{"formula": "orthorhombic HfWTi2O8", "sg": "C222, No. 21", "case": "point defect V_Ti^×, 36-atom supercell, referenced to the pure elements", "xc": "HSE06", "remark": "doubtful: it includes the strain energy of another functional's geometry", "E_form [eV]": 2.91}
{"formula": "rhombohedral Sc4Hf3ZrN8", "sg": "R-3m, No. 166", "case": "point defect V_Sc^× (site 2 of 2), 32-atom supercell, referenced to the pure elements", "xc": "PET-OMAD-S (machine-learned potential)", "E_form [eV]": 4.37}
{"formula": "trigonal InGaAl4As6", "sg": "P3m1, No. 156", "case": "point defect As_In^×, 48-atom supercell, referenced to the pure elements", "xc": "PBEsol", "E_form [eV]": 1.27}
{"formula": "cubic Mg2Sc6CO", "sg": "Fm-3m, No. 225", "case": "point defect V_O^×, 40-atom supercell, referenced to the pure elements", "xc": "HSE06", "remark": "doubtful: it includes the strain energy of another functional's geometry", "E_form [eV]": 6.50}
{"formula": "cubic TiMnFePt", "sg": "F-43m, No. 216", "case": "point defect V_Fe^×, 32-atom supercell, referenced to the pure elements", "xc": "r2SCAN", "remark": "doubtful: it includes the strain energy of another functional's geometry", "E_form [eV]": 0.48}
{"formula": "orthorhombic SrCu", "sg": "Pnma, No. 62", "case": "point defect Sr_i^×, supercell of 32 atoms, under strontium-rich conditions", "xc": "r2SCAN", "remark": "doubtful", "E_form [eV]": 2.03}
{"formula": "monoclinic Pt4Sn", "sg": "C2/c, No. 15", "case": "point defect Pt_Sn^×, supercell of 30 atoms, under platinum-rich conditions", "xc": "r2SCAN", "E_form [eV]": 0.54}
{"formula": "tetragonal Au9CuIn2", "sg": "P4/mmm, No. 123", "case": "point defect In_Au^× (site 4 of 4), 24-atom supercell, referenced to the pure elements", "xc": "r2SCAN+SOC", "remark": "doubtful: it includes the strain energy of another functional's geometry", "E_form [eV]": -0.04}
{"formula": "tetragonal InAl3As4", "sg": "P-4m2, No. 115", "case": "point defect V_As^× (site 5 of 5), 32-atom supercell, referenced to the pure elements", "xc": "PET-MAD-S 1.6 (machine-learned potential)", "E_form [eV]": 4.06}
{"formula": "monoclinic Cd5ZnTe6", "sg": "Pm, No. 6", "case": "point defect H_i^×, 24-atom supercell, referenced to the pure elements", "xc": "r2SCAN+SOC", "remark": "doubtful: it includes the strain energy of another functional's geometry", "E_form [eV]": 1.86}
{"formula": "rhombohedral Fr3Cu3As2", "sg": "R-3m, No. 166", "case": "point defect V_As^×, 32-atom supercell, referenced to the pure elements", "xc": "r2SCAN", "E_form [eV]": 3.02}
{"formula": "trigonal Ca2Pd6As3", "sg": "P31m, No. 157", "case": "point defect Ca_Pd^× (10-fold site), 33-atom supercell, referenced to the pure elements", "xc": "r2SCAN", "E_form [eV]": -0.13}
{"formula": "TaMo2S6", "case": "point defect V_Mo^× (site 1 of 2) in a sheet, 27-atom supercell, referenced to the pure elements", "xc": "HSE06", "remark": "doubtful: it includes the strain energy of another functional's geometry", "E_form [eV]": 7.51}
{"formula": "tetragonal CuGa5", "sg": "I4/mcm, No. 140", "case": "point defect Cu_i^×, supercell of 24 atoms, under copper-rich conditions", "xc": "LDA", "E_form [eV]": 0.65}
{"formula": "tetragonal Co3CuAl2", "sg": "P4mm, No. 99", "case": "point defect V_Al^× (next to 4 Al, 6 Co and 4 Cu), 24-atom supercell, referenced to the pure elements", "xc": "PBEsol", "E_form [eV]": 2.47}
{"formula": "cubic Na16Ba6N", "sg": "Im-3m, No. 229", "case": "point defect V_Na^× (6-fold site), 46-atom supercell, referenced to the pure elements", "xc": "HSE06", "remark": "doubtful: it includes the strain energy of another functional's geometry", "E_form [eV]": 0.49}